Simulation summary

BaPb2MnCl8 (P2/m, #10)
functional: r²SCAN+U+rVV10
largest magnetic moment from the spin density integrated over an atomic sphere: 4.51 μ_B

Ba6GaBr5 (C2/m, #12)
functional: r²SCAN+rVV10
Ba-5d N(EF) per eV per Ba atom: 0.62
Ga-4s N(EF) per eV per Ga atom: 0.016
Ga-4p N(EF) per eV per Ga atom: 0.29
Br-4p N(EF) per eV per Br atom: 0.031

LaMg3Pd (P2_1/m, #11)
functional: DFT-r2SCAN
Pd NQCC (absolute value): 170 MHz
max. NQR freq. (Pd): 48.5 MHz

Ba7Ag(BO3)6 (P-1)
functional: DFT-r2SCAN
2p orbital population per O atom (occupied states): 5.1
centre of gravity of the occupied O 2p states with respect to the top of the valence band: -2.52 eV